1. CuRh₂Nb in #123, neutral antisite Nb on the Cu sublattice (Nb(Cu)), 32-atom supercell, elemental reference states: PET-OMat-S (machine-learned potential) formation energy 0.35 eV
2. Au₂NaKSe₂ in #38, neutral antisite Au on the K sublattice (Au(K)), supercell size: 24 atoms: PBEsol theoretical widest gap near the Fermi level 1.558 eV, theoretical gap between filled and empty levels 1.558 eV